Simulation summary

With GGA-PBEsol, we obtain for Sb substituting for Se in MgZnSeTe (space group R3m) (1 in 7) a net magnetic moment of the simulation cell (spin only) of 1 μB and a max. atomic spin moment ms of 0.236 μB.